DFT results

monoclinic HfO2 in No. 14, complex of interstitial copper and lanthanum incorporated on the hafnium sublattice, charge -1, spin 1/2, about C1 symmetry, nucleus: Hf with 7 O at 2.08 to 2.25 Å and 1 Cu at 2.59 Å, 2.59 Å from the atom with the most spin; PBEsol on HSE06 geometries (remark: this charge is never the stable one); net spin on the atom (in its Voronoi cell) 0.110 electrons
HfZrO4 in Pc, La on Hf's site next to Y on Hf's site, polar orthorhombic phase, Hf and Zr in alternate (001) planes, charge -1, spin 1/2, about C1 symmetry, nucleus: La with 8 O at 2.29 to 2.98 Å, part of the defect, 2.29 Å from the atom with the most spin; HSE06 hybrid DFT (remark: this charge is never the stable one); net spin on the atom (in its Voronoi cell) 0.034 electrons; net s spin on the atom (in its PAW sphere) 0.004 electrons; net p spin on the atom (in its PAW sphere) 0.020 electrons; net d spin on the atom (in its PAW sphere) 0.007 electrons; net f spin on the atom (in its PAW sphere) 0.005 electrons
beta-Si3N4, rhodium incorporated on the silicon sublattice, charge -1, spin 1, about C1 symmetry, nucleus: Si with 4 N at 1.66 to 1.75 Å, 3.11 Å from the atom with the most spin; r²SCAN on HSE06 geometries; net spin on the atom (in its Voronoi cell) 0.015 electrons
diamond cubic Si in Fd-3m, Au on Si's site next to interstitial Li, charge +1, spin 3/2, about C3v symmetry, nucleus: Si with 4 Si at 2.35 to 2.36 Å, 5.86 Å from the atom with the most spin, mean of 3 alike; r²SCAN on HSE06 geometries (remark: the ground state is unsure); net spin on the atom (in its Voronoi cell) 0.038 electrons
GaAs (gallium arsenide), platinum incorporated on the gallium sublattice, charge -2, spin 1/2, about Cs symmetry, nucleus: Ga with 4 As at 2.43 to 2.47 Å, 3.84 Å from the atom with the most spin, mean of 2 alike; PBEsol on HSE06 geometries; net spin on the atom (in its Voronoi cell) 0.027 electrons
monoclinic ZrO2, complex of tantalum incorporated on the zirconium sublattice and strontium incorporated on the zirconium sublattice, charge 0, spin 1/2, about C1 symmetry, nucleus: Sr with 7 O at 2.33 to 2.47 Å, part of the defect, 2.38 Å from the atom with the most spin; HSE06 hybrid DFT (remark: this charge is never the stable one); net spin on the atom (in its Voronoi cell) 0.017 electrons; net s spin on the atom (in its PAW sphere) 0.007 electrons; net p spin on the atom (in its PAW sphere) 0.009 electrons; net d spin on the atom (in its PAW sphere) 0.009 electrons; net f spin on the atom (in its PAW sphere) 0.002 electrons
zircon-type ZrSiO4, nitrogen incorporated on the oxygen sublattice, charge +2, spin 1/2, about C1 symmetry, nucleus: Si with 3 O at 1.59 to 1.60 Å and 1 N at 1.83 Å, 1.83 Å from the atom with the most spin; r²SCAN on HSE06 geometries (remark: a lower, rearranged state exists); net spin on the atom (in its Voronoi cell) -0.003 electrons
AlN (aluminum nitride), complex of zinc incorporated on the aluminum sublattice and yttrium incorporated on the aluminum sublattice, charge 0, spin 1/2, about Cs symmetry, nucleus: Y with 5 N at 2.14 to 2.82 Å, part of the defect, 2.17 Å from the atom with the most spin; PBEsol on HSE06 geometries; net spin on the atom (in its Voronoi cell) 0.029 electrons
4H-SiC, complex of sulfur incorporated on the carbon sublattice and beryllium incorporated on the silicon sublattice, 4H polytype, charge +1, spin 1/2, on the hexagonal site of Si and the quasi-cubic site of C, about C1 symmetry, nucleus: Si with 4 C at 1.87 to 1.90 Å, 1.87 Å from the atom with the most spin; HSE06 hybrid DFT; net spin on the atom (in its Voronoi cell) 0.006 electrons; net s spin on the atom (in its PAW sphere) -0.003 electrons; net p spin on the atom (in its PAW sphere) -0.003 electrons; net d spin on the atom (in its PAW sphere) 0.010 electrons
hexagonal La2O3 in P-3m1, Zn on La's site, charge 0, spin 1/2, about Cs symmetry, nucleus: La with 7 O at 2.31 to 2.70 Å, 2.7 Å from the atom with the most spin; HSE06 hybrid DFT (remark: a lower, rearranged state exists); net spin on the atom (in its Voronoi cell) 0.011 electrons; net s spin on the atom (in its PAW sphere) 0.001 electrons; net p spin on the atom (in its PAW sphere) 0.009 electrons; net d spin on the atom (in its PAW sphere) -0.002 electrons; net f spin on the atom (in its PAW sphere) 0.003 electrons
α-quartz SiO2 in No. 154, complex of interstitial lithium and carbon incorporated on the silicon sublattice, charge 0, spin 1/2, about C1 symmetry, nucleus: Si with 4 O at 1.60 to 1.66 Å, 2.69 Å from the atom with the most spin; HSE06 hybrid DFT; net spin on the atom (in its Voronoi cell) 0.003 electrons; net s spin on the atom (in its PAW sphere) 0.001 electrons; net p spin on the atom (in its PAW sphere) 0.002 electrons; net d spin on the atom (in its PAW sphere) 0.001 electrons
anatase TiO2, complex of interstitial hydrogen and yttrium incorporated on the titanium sublattice, charge +1, spin 1/2, about Cs symmetry, nucleus: Y with 6 O at 2.14 to 2.34 Å, part of the defect, 2.34 Å from the atom with the most spin; r²SCAN on HSE06 geometries (remark: a lower, rearranged state exists); net spin on the atom (in its Voronoi cell) -0.002 electrons
C-type Y2O3, complex of silicon incorporated on the yttrium sublattice and aluminum incorporated on the yttrium sublattice, charge 0, spin 1/2, on the Y site with 6 O at a mean 2.28 Å and the Y site with 6 O at a mean 2.28 Å, about C1 symmetry, nucleus: Si with 4 O at 1.66 to 1.69 Å, part of the defect, 3.81 Å from the atom with the most spin; r²SCAN on HSE06 geometries (remark: this charge is never the stable one); net spin on the atom (in its Voronoi cell) 0.005 electrons
GaP (gallium phosphide), complex of a vacant gallium site and tellurium incorporated on the phosphorus sublattice, charge -1, spin 1/2, about Cs symmetry, nucleus: Te with 3 Ga at 2.60 to 2.63 Å, part of the defect, 3.59 Å from the atom with the most spin; r²SCAN on HSE06 geometries; net spin on the atom (in its Voronoi cell) 0.013 electrons
Ge, substitutional tungsten atom, at the measured lattice, charge -1, spin 1/2, about D2d symmetry, nucleus: Ge with 4 Ge at 2.45 Å, 4.01 Å from the atom with the most spin, mean of 4 alike; r²SCAN on HSE06 geometries; net spin on the atom (in its Voronoi cell) 0.021 electrons
cassiterite (SnO2), complex of nitrogen incorporated on the oxygen sublattice and nitrogen incorporated on the oxygen sublattice, charge +1, spin 1/2, about C1 symmetry, nucleus: Sn with 5 O at 2.05 to 2.10 Å and 1 N at 2.17 Å, 2.95 Å from the atom with the most spin; PBEsol on HSE06 geometries (remark: this charge is never the stable one); net spin on the atom (in its Voronoi cell) 0.016 electrons
HfSiO4 in No. 141, complex of a vacant oxygen site and antisite silicon on the hafnium sublattice, charge -1, spin 1/2, about C1 symmetry, nucleus: Hf with 7 O at 2.06 to 2.32 Å, 3.92 Å from the atom with the most spin; PBEsol on HSE06 geometries; net spin on the atom (in its Voronoi cell) 0.015 electrons
C in No. 227, substitutional mercury atom, charge +1, spin 3/2, about Td symmetry, nucleus: Hg with 4 C at 1.94 Å, part of the defect, 1.94 Å from the atom with the most spin; PBEsol on HSE06 geometries; net spin on the atom (in its Voronoi cell) 0.389 electrons
theta-Al2O3 in C2/m, Hf on Al's site next to Si on Al's site, charge +1, spin 1/2, on the Al site with 4 O at a mean 1.77 Å and the Al site with 6 O at a mean 1.93 Å, about Cs symmetry, nucleus: Hf with 6 O at 2.03 to 2.25 Å, part of the defect and with the most spin; r²SCAN on HSE06 geometries (remark: this charge is never the stable one); net spin on the atom (in its Voronoi cell) 0.418 electrons